First-principles data

| Compound | Symmetry | Functional | Remark | Result | expt. |
|---|---|---|---|---|---|
| monoclinic Sr3IrO6 | P21/c, #14 | HSE06 | without scattering by spins | 300 K lattice thermal conductivity (LTC) along a from the Peierls–Boltzmann equation using HSE06 1.94 W/(m K); HSE06 phonon thermal conductivity in the b direction at room temperature from Boltzmann transport theory 1.79 W/(m K); lattice thermal conductivity along the c axis at room temperature (BTE, HSE06) 2.07 W/(m K); mean phonon thermal conductivity κ_ph at room temperature for isotopically pure material (Boltzmann transport, HSE06) 1.95 W/(m K); largest eigenvalue of the κ_l tensor at room temperature (HSE06 + BTE) 2.13 W/(m K) | - |
| HfSnO4 | P21212 | HSE06 | - | 300 K lattice thermal conductivity (LTC) along a from the Peierls–Boltzmann equation using HSE06 16.02 W/(m K); HSE06 phonon thermal conductivity in the b direction at room temperature from Boltzmann transport theory 15.39 W/(m K); lattice thermal conductivity along the c axis at room temperature (BTE, HSE06) 9.89 W/(m K); mean free path above which phonons carry half of the heat at room temperature (Boltzmann transport, HSE06) 68.5 nm; mean phonon thermal conductivity κ_ph at room temperature for isotopically pure material (Boltzmann transport, HSE06) 13.95 W/(m K); relative weight of the four-phonon channel in the scattering of phonons that carry heat, from HSE06-based Boltzmann transport at room temperature 2.8 % | - |
| orthorhombic GaAl4P5 | Imm2, #44 | HSE06 | - | 300 K lattice thermal conductivity (LTC) along a from the Peierls–Boltzmann equation using HSE06 56.38 W/(m K); HSE06 phonon thermal conductivity in the b direction at room temperature from Boltzmann transport theory 35.33 W/(m K); lattice thermal conductivity along the c axis at room temperature (BTE, HSE06) 43.07 W/(m K); mean free path above which phonons carry half of the heat at room temperature (Boltzmann transport, HSE06) 309.7 nm; mean phonon thermal conductivity κ_ph at room temperature for isotopically pure material (Boltzmann transport, HSE06) 45.65 W/(m K); relative weight of the four-phonon channel in the scattering of phonons that carry heat, from HSE06-based Boltzmann transport at room temperature 5.8 % | - |
| orthorhombic LuAlO3 | - | HSE06 | - | 300 K lattice thermal conductivity (LTC) along a from the Peierls–Boltzmann equation using HSE06 9.79 W/(m K); HSE06 phonon thermal conductivity in the b direction at room temperature from Boltzmann transport theory 11.06 W/(m K); lattice thermal conductivity along the c axis at room temperature (BTE, HSE06) 10.97 W/(m K); mean free path above which phonons carry half of the heat at room temperature (Boltzmann transport, HSE06) 84.9 nm; mean phonon thermal conductivity κ_ph at room temperature for isotopically pure material (Boltzmann transport, HSE06) 10.64 W/(m K); relative weight of the four-phonon channel in the scattering of phonons that carry heat, from HSE06-based Boltzmann transport at room temperature 6.2 % | thermal conductivity 11 W/(m K) (perovskite, single crystal, 298 K, undoped, approximate average of literature data), thermal conductivity 11 W/(m K) (perovskite, 298 K, undoped, average of literature values) |